Simulation summary

- orthorhombic Lu2FeB4 (Ibam): PBE volume 14.1 Å³/atom
- rhombohedral TaWC2 (R-3m), +2.4% [1-100] uniaxial strain, lateral dimensions fixed: MACE-MPA-0 (machine-learned potential) energy relative to the unstrained cell 9.918 meV/atom, uniaxial stress, positive in tension 11.79 GPa
- cubic CsPbBr3 (Pm-3m), at 4.5 GPa: revPBE+SOC (remark: doubtful: the gap is so narrow that the bands may be inverted) mean electron effective mass 0.05 m_e
- SnGeSb4Te8, 2D sheet: r2SCAN electron affinity 4.20 eV
- orthorhombic ZrTiO4 (Cmmm), ε_biax = +1% in the (001) plane, all other strains zero: PBEsol hole mass (harmonic mean over directions) 2.148 m_e, energy relative to the unstrained cell 2.845 meV/atom, mean in-plane stress, positive in tension 4.372 GPa
- rhombohedral Al2InGaS6 (R3): MACE-MPA-0 (machine-learned potential) volume 19.0 Å³/atom
- zinc-blende SnGe: r2SCAN volume 28.8 Å³/atom
- monoclinic CdSnSi2O6 (C2/c): optB88-vdW (remark: doubtful: it includes the strain energy of another functional's geometry) formation energy -2.25 eV/atom
- In5GaS6, 2D sheet, keeping the In5GaSe6 lattice: r²SCAN+rVV10 (remark: doubtful) ionization energy 6.32 eV
- cubic BaSrZr2O6 (Fm-3m), -0.8% biaxial strain parallel to (111): PBEsol energy relative to the unstrained cell 1.862 meV/atom, mean in-plane stress, positive in tension -2.381 GPa
- Li2CdGeSe4 (I-42m): SevenNet-l3i5+D3(BJ) (machine-learned potential) bulk modulus 39 GPa
- trigonal InVC2 (P3m1), [0001] axis strained uniaxially by -2%: PBEsol (remark: doubtful) density of states within about 0.2 eV of the Fermi level 0.299 states/eV per atom